1. boundary diffusion of interstitial N along the [001]-axis Σ5 (310) symmetric tilt grain boundary in CsCl-type NiAl: r2SCAN meta-GGA (remark: not checked against measurements) segregation energy from the same defect in bulk NiAl (negative if bound) -1.37 eV